Simulation summary

According to r²SCAN+U, alpha-ferric oxyhydroxide has a magnetization M of 0.0 μ_B/atom.
At the r²SCAN level, HfCu (Pm-3m) shows a magnetization M of 0.4 μ_B/atom.